At the hybrid DFT (HSE06) level, a neutral vacant Rb site in RbGaP [C2/m, #12] (36-atom cell) shows a calculated widest DOS gap near the Fermi level E<sub>F</sub> of 0.844 eV and a calculated energy gap between occupied and unoccupied states of 0.000 eV.
According to DFT (r2SCAN), La<sub>3</sub>AlO [Pm-3m, #221] has a density of states N(E) averaged over approximately E<sub>F</sub> ± 0.4 eV of 0.650 states/eV per atom.
At the SevenNet-0 (machine-learned potential) level, the (100) Ag<sub>2</sub>GeS<sub>2</sub>Te surface [Imm2, #44] (6.2 Å film) shows a surface energy γ of 0.16 J m⁻².
At the DFT (r2SCAN) level, LaNi<sub>3</sub>Cu [Imma, #74] shows a length of lattice vector a of 4.743 Å, a unit cell dimension b of 8.211 Å and a unit cell dimension c of 8.252 Å.